Q: What does PET-OMAD-S (machine-learned potential) give for MgAl₂S₂Se₂ [#109] (+3.6% biaxial strain in the (001) plane)?
A: The V/N is 21 Å^3/atom.